{"formula": "monoclinic CaIn2TeS3", "sg": "C2, no. 5", "xc": "DFT (PBEsol)", "ΔE_f [eV per atom]": -0.8}
{"formula": "monoclinic Ta4Te5S3", "sg": "Pm, no. 6", "xc": "rev-vdW-DF2", "electronic DOS in a window of about ±0.4 eV centered on the Fermi energy [states/eV per atom]": 0.581}
{"formula": "trigonal TlCoBiCl6", "sg": "P312, no. 149", "xc": "hybrid DFT (HSE06)", "magnetic moment [Bohr magnetons per atom]": 0.3}
{"formula": "trigonal Al2BP2As", "sg": "P3m1, no. 156", "case": "substitutional Se impurity at the P site (next to 1 B), substitution level 1/18", "xc": "DFT (r2SCAN)", "cell parameter a [angstrom]": 3.709, "unit-cell edge length c [angstrom]": 9.264, "mean shortest interatomic distance from the doping site [angstrom]": 2.149, "per-atom volume change ΔV/V_0 [%]": 0.187}
{"formula": "monoclinic In3Ga3PSb5", "sg": "Cm, no. 8", "case": "neutral P-on-Sb antisite (site 4 of 5), 36-atom host supercell", "xc": "DFT (r2SCAN)", "calculated HOMO-LUMO gap [eV]": 0.166}
{"formula": "monoclinic RuCo5Ni4", "sg": "Pm, no. 6", "xc": "HISS", "electronic DOS in a window of about ±0.4 eV centered on the Fermi energy [states/eV per atom]": 0.219, "spin polarization near the Fermi level [%]": -12.88, "highest spin moment of any atom [Bohr magnetons]": 2.212}
{"formula": "FeSi-type chromium monogermanide", "xc": "DFT-LDA", "calculated bandgap [eV]": 0.0}
{"formula": "trigonal Nb2Ru", "sg": "P-3m1, no. 164", "xc": "PET-OMat-S (machine-learned potential)", "c44 [GPa]": 96.17, "ν (Hill average)": 0.326, "longitudinal wave speed c_L in a polycrystal [km s⁻¹]": 5.815, "S-wave velocity of the polycrystalline material [km s⁻¹]": 2.958, "Debye temperature (elastic) [K]": 386.1}